{"formula": "monoclinic Ga4 Hg1 Sb4 Te1", "sg": "Cm, #8", "xc": "DFT-r2SCAN", "ρ_calc [g/cm³]": 6.05, "energy above the convex hull of competing phases [meV atom⁻¹]": 8, "cohesive energy [eV/atom]": 2.65}
{"formula": "tetragonal cadmium silicon phosphide", "sg": "I-42d, #122", "xc": "DFT-r2SCAN", "ρ_calc [g/cm³]": 3.97, "energy above the convex hull of competing phases [meV atom⁻¹]": -114, "cohesive energy [eV/atom]": 3.42, "experimental value": "density = 4 g/cm³ (chalcopyrite)"}
{"formula": "hexagonal Hf6 Ni1 Sb2", "sg": "P-62m, #189", "xc": "DFT-r2SCAN", "ρ_calc [g/cm³]": 12.36, "energy above the convex hull of competing phases [meV atom⁻¹]": -67, "cohesive energy [eV/atom]": 5.87, "DOS at EF [per eV per atom]": 0.54}
{"formula": "hexagonal As2 Hg1", "sg": "P6_3/mmc, #194", "xc": "optB86b-vdW", "ρ_calc [g/cm³]": 7.38, "DOS at EF [per eV per atom]": 0.11}